Computed values

| Compound | Symmetry | System | measured | Functional | Remark | Result |
|---|---|---|---|---|---|---|
| trigonal Mg2SbCl | #156 | - | - | r²SCAN | doubtful | mh* (harmonic average over directions) 0.295 m_0 |
| trigonal Sn4C3Ge | #156 | biaxially strained by -0.75% in the (11-20) plane | - | PW91 | - | density of electronic states g(E) within roughly 0.2 eV on either side of the Fermi level 0.221 states/eV per atom; total energy per atom referenced to zero strain 0.787 meV/atom; mean in-plane normal stress in the tension-positive convention -1.026 GPa |
| monoclinic Sr2SeSO6 | #6 | - | - | MACE-MPA-0 (machine-learned potential) | - | heat of formation -2.19 eV atom⁻¹ |
| Ti2HgN2 | P4mm | - | - | MACE-MPA-0 (machine-learned potential) | - | heat of formation -0.87 eV atom⁻¹ |
| cubic Nb | #229 | biaxially strained by +2% in the (001) plane | - | r²SCAN | doubtful | total energy per atom referenced to zero strain 9.701 meV/atom |
| orthorhombic AgInCuSn | #31 | +3.6% [100]/[010] shear strain | - | LDA | - | density of electronic states g(E) within roughly 0.2 eV on either side of the Fermi level 0.347 states/eV per atom; total energy per atom referenced to zero strain 2.732 meV/atom; σ_shear 1.124 GPa |
| zinc-blende ZnTe | - | - | band gap = 2.25 eV (cubic, 300 K) | AM05 | - | calculated band gap 1.25 eV |
| monoclinic Ag5In4Sn | #8 | biaxially strained by +2% in the (010) plane | - | r²SCAN | - | density of electronic states g(E) within roughly 0.2 eV on either side of the Fermi level 0.316 states/eV per atom; mean in-plane normal stress in the tension-positive convention 1.803 GPa |
| trigonal TiWC | #156 | - | - | PET-MAD-S 1.6 (machine-learned potential) | - | V/N 12.4 Å³ per atom |
| monoclinic SnCSi | #8 | - | - | GGA-PBE | - | heat of formation 0.54 eV atom⁻¹ |
| rhombohedral Pb2HfZrO6 | #160 | [11-20] axis strained by +1%, remaining dimensions unchanged | - | GGA-PBE | doubtful | electron effective mass m* 0.34 m_0 |
| hexagonal SiC | #187 | - | SiC (phase not stated): formation enthalpy = -65.3 kJ/mol (298 K) | SCAN | doubtful: it includes the strain energy of another functional's geometry | heat of formation 1.10 eV atom⁻¹ |